First-principles data

- Cu2Ga3Se4Br3 (Pm): r2SCAN+D4 mass density 4.46 g/cc, energy relative to the most stable decomposition products 34 meV atom⁻¹
- Ge$_{2}$LaOsTc (I-4m2): r2SCAN+rVV10 mass density 10.07 g/cc, energy relative to the most stable decomposition products 70 meV atom⁻¹, crystal binding energy relative to isolated atoms 5.99 eV per atom, density of states at the Fermi energy 0.77 per eV per atom
- La3ZnCl3 (Pm-3m): r2SCAN+rVV10 mass density 4.69 g/cc, energy relative to the most stable decomposition products -12 meV atom⁻¹, crystal binding energy relative to isolated atoms 4.39 eV per atom, density of states at the Fermi energy 0.22 per eV per atom
- Cl$_{2}$HfOZr (P3m1): r2SCAN+rVV10 mass density 6.65 g/cc, crystal binding energy relative to isolated atoms 5.64 eV per atom, density of states at the Fermi energy 0.486 per eV per atom